At the PBEsol + Landauer transport level, Ag at the Σ3 (112)[1-10] symmetric tilt grain boundary (coherent twin) in bcc W (on W sites, solute coverage 1.36 atoms/nm²) (remark: the same calculation in r2SCAN missed its lab check on pure metals' clean boundaries; the functionals differ widely on the added resistance; may not be converged) shows a change in specific resistance relative to the clean grain boundary of 0.117 fΩ m², an AR of 1.08 fΩ m², an average reflection probability R of 49.9 % and a conductance per area from the Landauer formula of 0.4619 ×10¹⁵ S/m².
According to r²SCAN + Landauer transport, the Ag-doped Σ9 (114)[1-10] symmetric tilt grain boundary in fcc Cu (on Cu sites, solute coverage 0.92 atoms/nm²) (remark: this method missed its lab check on pure metals' clean boundaries; a lower structure may exist; may not be converged) has a change in specific resistance relative to the clean grain boundary of 0.003 fΩ m², an AR of 0.121 fΩ m², an average reflection probability R of 12.0 % and a conductance per area from the Landauer formula of 0.9961 ×10¹⁵ S/m².
According to PBEsol + Landauer transport, C_i at the asymmetric Σ27 GB of fcc Ir, (1 -4 1)/(-11 -4 5), θ = 35.4° (site ranked 3 of 148 by stability with a machine-learned interatomic potential (1 = most stable), 1.06 solute atoms/nm²) (remark: the same calculation in r2SCAN missed its lab check on pure metals' clean boundaries; the solute changed the boundary's structure) has a change in specific resistance relative to the clean grain boundary of 0.052 fΩ m², an AR of 0.662 fΩ m², a mean electron reflection probability for incidence from the (1 -4 1) grain of 58.0 %, a mean electron reflection probability for incidence from the (-11 -4 5) grain of 57.2 % and a conductance per area from the Landauer formula of 0.8696 ×10¹⁵ S/m².
At the LAK + Landauer transport level, Mg at the Σ11 STGB (boundary plane (113), tilt axis [1-10]) in fcc Al (on Al sites, solute coverage 7.56 atoms/nm²) (remark: the same calculation in r2SCAN missed its lab check on pure metals' clean boundaries; may not be converged) shows a change in specific resistance relative to the clean grain boundary of 0.128 fΩ m², an AR of 0.489 fΩ m², an average reflection probability R of 40.8 % and a conductance per area from the Landauer formula of 0.8339 ×10¹⁵ S/m².